the gas-phase ligand exchange ReF6 + BCl3 → ReClF5 + BCl2F | ωB97X-D3(BJ) | Re-Cl distance (new bond, first product) 2.24 Å | Mayer's bond order for the new rhenium-chlorine bond in the first-listed product 1.22 | net atomic charge of Re in the first product by Hirshfeld partitioning 0.84 e | newly formed B–F bond distance in product 2 1.32 Å | B–F Mayer bond order in the second product (new bond) 1.27 | Hirshfeld (stockholder) charge on the second product's B atom 0.25 e